## Sr8O7 (Cmme)
r2SCAN+rVV10 results
enthalpy of formation: -2.78 eV atom⁻¹

## CuCr2O7 (P21)
r2SCAN+U+rVV10 results
enthalpy of formation: -1.37 eV atom⁻¹